Calculated properties

Formula, Space group, System, Method, Remark, Result, measured
cubic cobalt diselenide (CoSe2), #227, "(001) face, 9.6 Å thick", DFT (LDA), doubtful: it includes the strain energy of another functional's geometry, surface formation energy 0.6 J m⁻², -
rhombohedral SrCoGe2, #166, "(11-20) face, 4.0 Å thick", DFT (r2SCAN), -, net spin moment 0.5 Bohr magnetons per atom, -
MoCr8, -, "thin film exposing the (101) face, around 8 Å thick, {310} surface in the parent cubic setting, substitutional Fe on the outermost Cr sites", DFT-PBEsol, -, avg. NN distance rNN 2.362 Å; thickness d from the bottommost to the topmost atom 6.877 Å; substituent–host nearest-neighbor distance in the film 2.261 Å, -
CoCu3Al6, P3m1, "Hg substituting for Al (site 6 of 6), 1 in 18", DFT-PBEsol, doubtful, ΔE_sub 0.8 eV, -
triclinic Ge6Si9Sb, #1, small pair separation, DFT (r2SCAN), doubtful: the reference from which the result counts may be unsound, pair interaction energy E_int (negative values indicate attraction) 0.342 eV, -
Hf4Ni3Au, Pm, -, DFT (LDA), -, density of states N(E) averaged over approximately EF ± 0.4 eV 0.765 states/eV per atom, -
anatase titanium dioxide, #141, -, hybrid DFT (HSE06), -, calculated max. energy gap near EF 3.656 eV; calculated highest occupied to lowest unoccupied eigenvalue gap 3.656 eV, "band gap = 3.2 eV (anatase, bulk)"
rhombohedral copper indium telluride (CuInTe2), #160, "neutral vacancy on the indium sublattice (V_In), 28-atom simulation cell, with respect to the elemental phases", SevenNet-l3i5 (machine-learned potential), -, defect formation energy 1.3 eV, -
orthorhombic Sr3PdP4, #71, "sodium substitutional on strontium (Na_Sr) (8-fold site), 1/12 substitution", DFT-PBEsol, -, ΔE_sub 1.9 eV, -
YHf2N3, P-3m1, "(11-20) surface, 4.9 Å film", hybrid DFT (HSE06), -, density of states N(E) averaged over approximately EF ± 0.2 eV 0.444 states/eV per atom, -
rhombohedral Ni6Ga8Al, #148, "zinc substitutional on gallium (Zn_Ga) (6-fold site), 1/16 substitution", DFT (r2SCAN), -, density of states N(E) averaged over approximately EF ± 0.4 eV 0.277 states/eV per atom, -
orthorhombic TaNb3Ru2, #38, -, DFT (r2SCAN), "doubtful: the average over energy may be far from the value at the Fermi level itself, and can even change the other way", density of states N(E) averaged over approximately EF ± 0.4 eV 0.821 states/eV per atom, -
monoclinic TaMo10, #12, -, EAM (force field), without LO-TO splitting, maximum zone-center phonon frequency (no LO-TO splitting) 271 cm^-1, -
TbCuSb2, P4/nmm, "(100) surface, 8.6 Å film", PBEsol+SOC, -, net spin moment 1.4 Bohr magnetons per atom, -
tetragonal MoNi2, #139, "(001) face, 5.4 Å thick", DFT (LDA), -, E_vac − EF 4.4 eV, -
RbKZnGe, Amm2, "neutral Ge vacancy (site 1 of 2), 32-atom cell", DFT (r2SCAN), doubtful, calculated max. energy gap near EF 0.455 eV, -
trigonal MgYNi2Ga2, #164, "(10-10) face, 7.2 Å thick", DFT-PBEsol, -, surface formation energy 1.6 J m⁻², -
LiZn2GaSe4, I-42m, -, DFT (r2SCAN), -, C44 35.32 GPa; isotropic Poisson ratio (VRH) 0.294; aggregate compressional wave velocity VP 4.260 km/s; shear sound speed (polycrystalline) 2.300 km/s; Debye temperature derived from elastic moduli 269.2 K, -
monoclinic Ca2BiF, #14, "(001) face, 6.9 Å thick", hybrid DFT (HSE06), -, E_vac − E_CBM 2.3 eV, -
monoclinic Ba6Ag5Ga, #12, "indium substitutional on silver (In_Ag) (site 3 of 3), 1/10 substitution", DFT (r2SCAN), -, ΔE_sub -0.6 eV, -
CaZnSi, P63/mmc, -, DFT (r2SCAN), -, calculated bandgap 0.0 eV, -
orthorhombic Ta2Rh3, #43, -, r²SCAN+D3(BJ), -, density of states N(E) averaged over approximately EF ± 0.4 eV 0.605 states/eV per atom, -
trigonal Hf4ZrS9Te, #156, "neutral vacancy on the hafnium sublattice (V_Hf) (site 1 of 4), 45-atom simulation cell, with respect to the elemental phases", optB88-vdW, doubtful: it includes the strain energy of another functional's geometry, defect formation energy 4.4 eV, -
triclinic RuOs2P12, #2, -, r²SCAN+rVV10, doubtful, hole effective mass mh* harmonically averaged over directions 0.561 m₀, -
Y2PtZn3, Pmm2, "In substituting for Zn (next to 2 Pt and 1 Zn), 1 in 24", r²SCAN+rVV10+SOC, -, density of states N(E) averaged over approximately EF ± 0.4 eV 0.586 states/eV per atom, -
rhombohedral InAl4P4As, #160, -, DFT-PBEsol, without LO-TO splitting, maximum zone-center phonon frequency (no LO-TO splitting) 460 cm^-1, -
Ti2Nb3N5, C2/m, "(010) surface, 4.3 Å film", hybrid DFT (HSE06), doubtful: it includes the strain energy of another functional's geometry, surface formation energy 1.3 J m⁻², -
PbCl2F, I4/mmm, -, hybrid DFT (HSE06), -, hole effective mass mh* harmonically averaged over directions 0.485 m₀, -
orthorhombic Sr2Ir4InGe3, #21, "silicon substitutional on germanium (Si_Ge) (4-fold site), 1/9 substitution", DFT (r2SCAN), -, ΔE_sub -0.3 eV, -
tetragonal KBa3Nb4O12, #123, "neutral niobium self-interstitial (Nb_i), supercell of 40 atoms", r²SCAN+SOC, -, density of states N(E) averaged over approximately EF ± 0.4 eV 0.284 states/eV per atom, -
monoclinic Ta2Nb4C3, #8, "neutral vacancy on the tantalum sublattice (V_Ta) (site 2 of 2), 27-atom simulation cell, with respect to the elemental phases", mBEEF, doubtful: it includes the strain energy of another functional's geometry, defect formation energy 4.9 eV, -
monoclinic Mo2Si3C5, #8, "neutral vacancy on the molybdenum sublattice (V_Mo), 30-atom simulation cell, with respect to the elemental phases", PET-MAD-S 1.6 (machine-learned potential), -, defect formation energy 1.4 eV, -